Calculated properties

r²SCAN+rVV10 gives a Ruddlesden–Popper SnCs₂I₂Cl₂(001) slab a surface formation energy of 0.1 J/m². r2SCAN meta-GGA predicts that an orthorhombic Al₁₀Cu₂La(011) slab (Fmmm) has a surface formation energy of 0.9 J/m². r2SCAN meta-GGA predicts that the (10-10) surface of TiTa4N5 (P63/mmc) has a surface formation energy of 2.7 J/m². r²SCAN+rVV10 predicts that the (01-12) surface of Na6BiS2 (P-3m1) has a surface formation energy of 0.4 J/m². r2SCAN meta-GGA gives an orthorhombic Ga₂InN₃(100) slab (Cmc2₁) a surface formation energy of 1.8 J/m². r2SCAN meta-GGA gives a rhombohedral AgLiCl₂(112̄6) slab (R3̄m) a surface formation energy of 0.3 J/m². r2SCAN meta-GGA predicts that a monoclinic W₂TiCs₂TeO₁₂(121) slab (C2/m) (remark: perhaps lowered by a distortion) has a surface formation energy of 0.8 J/m². r2SCAN meta-GGA predicts that the (001) surface of Ca2Bi2O7 (Pnma) (remark: may be polar) has a surface formation energy of 1.1 J/m². r²SCAN+rVV10 gives the (0001) surface of CsAlWSi2N5 (P3m1) a surface formation energy of 0.1 J/m². r2SCAN meta-GGA gives the (211) surface of MgNb2Ir2Zn3 (I-42d) (remark: may be polar) a surface formation energy of 2.0 J/m². r2SCAN meta-GGA gives a monoclinic ordered Hf₀.₅Ti₀.₅Se₁.₅S₀.₅(001) slab (Pm) a surface formation energy of 0.0 J/m². r2SCAN meta-GGA predicts that the (10-12) surface of TiW4C5 (P63/mmc) has a surface formation energy of 3.8 J/m².